Computed values

When Ca<sub>3</sub>CoMnO<sub>6</sub> (R-3c) is calculated with r2SCAN, the formation energy is -2.60 eV/atom.